Sc2Sn7 [Immm] / DFT-r2SCAN / hyperbolic bandwidth: 0.00 eV / chroma C*: 5 / CIELAB lightness: 87 / a*: 0.00 / CIELAB yellow-blue coordinate b*: 5 / minimum plasma frequency over polarization directions: 2.67 eV
tetragonal TiTa4C5 [I4/mmm, No. 139] / DFT-r2SCAN / hyperbolic bandwidth: 0.00 eV / chroma C*: 17 / CIELAB lightness: 71 / a*: 7 / CIELAB yellow-blue coordinate b*: 15 / minimum plasma frequency over polarization directions: 7.14 eV
hexagonal Ca2Pb [P6_3/mmc, No. 194] / r²SCAN+rVV10 / hyperbolic bandwidth: 0.00 eV / chroma C*: 8 / CIELAB lightness: 82 / a*: -6 / CIELAB yellow-blue coordinate b*: 5 / minimum plasma frequency over polarization directions: 1.48 eV
Ti2CdC MAX phase / DFT-r2SCAN / hyperbolic bandwidth: 0.00 eV / chroma C*: 5 / CIELAB lightness: 71 / a*: 4 / CIELAB yellow-blue coordinate b*: -3 / minimum plasma frequency over polarization directions: 2.00 eV
cubic AuSnSb [P2_13, No. 198] / DFT-r2SCAN / hyperbolic bandwidth: 0.00 eV / chroma C*: 0.00 / CIELAB lightness: 85 / a*: 0.00 / CIELAB yellow-blue coordinate b*: 0.00 / minimum plasma frequency over polarization directions: 3.11 eV
tetragonal SrNi2Si2 [I4/mmm, No. 139] / DFT-r2SCAN / hyperbolic bandwidth: 0.00 eV / chroma C*: 12 / CIELAB lightness: 85 / a*: -2 / CIELAB yellow-blue coordinate b*: 12 / minimum plasma frequency over polarization directions: 3.33 eV
cubic ZrMo3 [Pm-3n, No. 223] / r²SCAN+rVV10 / hyperbolic bandwidth: 0.00 eV / chroma C*: 7 / CIELAB lightness: 84 / a*: 2 / CIELAB yellow-blue coordinate b*: 7 / minimum plasma frequency over polarization directions: 4.12 eV
KTe3 [Cmcm] / r²SCAN+rVV10 / hyperbolic bandwidth: 3.69 eV / chroma C*: 0.00 / CIELAB lightness: 86 / a*: 0.00 / CIELAB yellow-blue coordinate b*: 0.00 / minimum plasma frequency over polarization directions: 0.14 eV
MgHgCd [P4mm] / DFT-r2SCAN / hyperbolic bandwidth: 0.00 eV / chroma C*: 1 / CIELAB lightness: 94 / a*: -1 / CIELAB yellow-blue coordinate b*: -1 / minimum plasma frequency over polarization directions: 8.39 eV
tetragonal Lu3Ni2B2N3 [I4/mmm, No. 139] / DFT-r2SCAN / hyperbolic bandwidth: 0.00 eV / minimum plasma frequency over polarization directions: 2.38 eV / negative of the ratio of the real to the imaginary part of the permittivity at 633 nm: 0.00
rhombohedral CaAs9 [R-3m, No. 166] / DFT-r2SCAN / hyperbolic bandwidth: 0.00 eV / chroma C*: 4 / CIELAB lightness: 94 / a*: -1 / CIELAB yellow-blue coordinate b*: -4 / minimum plasma frequency over polarization directions: 2.07 eV
orthorhombic RbHf2Se6 [Immm, No. 71] / r²SCAN+rVV10 / hyperbolic bandwidth: 1.92 eV / chroma C*: 15 / CIELAB lightness: 67 / a*: -1 / CIELAB yellow-blue coordinate b*: 15 / minimum plasma frequency over polarization directions: 0.06 eV
tetragonal Pt6Si [P4/mmm, No. 123] / DFT-r2SCAN / hyperbolic bandwidth: 0.00 eV / chroma C*: 7 / CIELAB lightness: 83 / a*: -1 / CIELAB yellow-blue coordinate b*: 7 / minimum plasma frequency over polarization directions: 4.57 eV
rhombohedral CdGa4Bi4S [R3m, No. 160] / r²SCAN+rVV10 / hyperbolic bandwidth: 0.00 eV / chroma C*: 6 / CIELAB lightness: 68 / a*: 6 / CIELAB yellow-blue coordinate b*: 0.00 / solar absorption efficiency of a flat surface: 57 %
tetragonal BaPt2P2 [P4/mmm, No. 123] / r²SCAN+rVV10 / hyperbolic bandwidth: 0.00 eV / chroma C*: 15 / CIELAB lightness: 70 / a*: -2 / CIELAB yellow-blue coordinate b*: 14 / minimum plasma frequency over polarization directions: 3.67 eV
orthorhombic HfZr2Sb3 [Cmcm, No. 63] / DFT-r2SCAN / hyperbolic bandwidth: 0.00 eV / chroma C*: 3 / CIELAB lightness: 75 / a*: -1 / CIELAB yellow-blue coordinate b*: 3 / minimum plasma frequency over polarization directions: 1.91 eV
cubic MgPtP [F-43m, No. 216] / DFT-r2SCAN / hyperbolic bandwidth: 0.00 eV / chroma C*: 17 / CIELAB lightness: 62 / a*: 14 / CIELAB yellow-blue coordinate b*: 8 / minimum plasma frequency over polarization directions: 5.89 eV
YMgPdSn [F-43m] / DFT-r2SCAN / hyperbolic bandwidth: 0.00 eV / chroma C*: 18 / CIELAB lightness: 80 / a*: -7 / CIELAB yellow-blue coordinate b*: 16 / minimum plasma frequency over polarization directions: 4.94 eV
ScSn [I41/amd] / DFT-r2SCAN / hyperbolic bandwidth: 0.00 eV / chroma C*: 2 / CIELAB lightness: 78 / a*: 0.00 / CIELAB yellow-blue coordinate b*: -2 / minimum plasma frequency over polarization directions: 2.77 eV
cubic PtCdSn [F-43m, No. 216] / DFT-r2SCAN / hyperbolic bandwidth: 0.00 eV / chroma C*: 34 / CIELAB lightness: 82 / a*: 10 / CIELAB yellow-blue coordinate b*: 32 / minimum plasma frequency over polarization directions: 7.59 eV
monoclinic Mg4Al3Ge4 [C2/m, No. 12] / DFT-r2SCAN / hyperbolic bandwidth: 0.00 eV / chroma C*: 7 / CIELAB lightness: 80 / a*: -2 / CIELAB yellow-blue coordinate b*: -7 / minimum plasma frequency over polarization directions: 3.23 eV
tetragonal BaCu6P2 [P4/mmm, No. 123] / r²SCAN+rVV10 / hyperbolic bandwidth: 0.00 eV / chroma C*: 8 / CIELAB lightness: 73 / a*: -1 / CIELAB yellow-blue coordinate b*: 8 / minimum plasma frequency over polarization directions: 3.90 eV
orthorhombic Tl2PdSe2 [Pbam, No. 55] / r²SCAN+rVV10 / hyperbolic bandwidth: 0.00 eV / chroma C*: 4 / CIELAB lightness: 71 / a*: 3 / CIELAB yellow-blue coordinate b*: 2 / solar absorption efficiency of a flat surface: 54 %
hexagonal Sc2InC [P6_3/mmc, No. 194] / DFT-r2SCAN / hyperbolic bandwidth: 0.33 eV / chroma C*: 9 / CIELAB lightness: 75 / a*: 0.00 / CIELAB yellow-blue coordinate b*: 9 / minimum plasma frequency over polarization directions: 0.66 eV
tetragonal Na2CaHg [P4mm, No. 99] / r²SCAN+rVV10 / hyperbolic bandwidth: 0.00 eV / chroma C*: 10 / CIELAB lightness: 92 / a*: -1 / CIELAB yellow-blue coordinate b*: 9 / minimum plasma frequency over polarization directions: 4.34 eV
rhombohedral Lu2Te [R-3m, No. 166] / r²SCAN+rVV10 / hyperbolic bandwidth: 0.00 eV / chroma C*: 9 / CIELAB lightness: 69 / a*: 5 / CIELAB yellow-blue coordinate b*: 8 / minimum plasma frequency over polarization directions: 3.08 eV
tetragonal Cs2PdCl5 [P4/mmm, No. 123] / r²SCAN+rVV10 / hyperbolic bandwidth: 1.82 eV / minimum plasma frequency over polarization directions: 0.14 eV / negative of the ratio of the real to the imaginary part of the permittivity at 633 nm: 0.00
orthorhombic WCoB [Pnma, No. 62] / DFT-r2SCAN / hyperbolic bandwidth: 0.00 eV / chroma C*: 5 / CIELAB lightness: 81 / a*: -1 / CIELAB yellow-blue coordinate b*: 5 / minimum plasma frequency over polarization directions: 1.66 eV
orthorhombic Pt2PdSi [Cmcm, No. 63] / DFT-r2SCAN / hyperbolic bandwidth: 0.00 eV / chroma C*: 4 / CIELAB lightness: 78 / a*: 2 / CIELAB yellow-blue coordinate b*: 3 / minimum plasma frequency over polarization directions: 4.92 eV
beta-Pt2Si / DFT-r2SCAN / hyperbolic bandwidth: 0.11 eV / chroma C*: 4 / CIELAB lightness: 81 / a*: -2 / CIELAB yellow-blue coordinate b*: 3 / minimum plasma frequency over polarization directions: 3.66 eV
hexagonal CaNiCu4 [P-6m2, No. 187] / DFT-r2SCAN / hyperbolic bandwidth: 0.00 eV / chroma C*: 1 / CIELAB lightness: 80 / a*: 1 / CIELAB yellow-blue coordinate b*: -1 / minimum plasma frequency over polarization directions: 4.78 eV
pyrite-type PtBi2 [Pa-3] / r²SCAN+rVV10 / hyperbolic bandwidth: 0.00 eV / chroma C*: 2 / CIELAB lightness: 84 / a*: 0.00 / CIELAB yellow-blue coordinate b*: -2 / minimum plasma frequency over polarization directions: 3.34 eV